Calculated properties

BaScAuS3 (Cmcm) | r2SCAN meta-GGA | volume per atom 22.9 Å³ per atom
VRhSb(110) (F-43m), t_film = 10.6 Å | DFT-LDA | net magnetization 0.32 μB/atom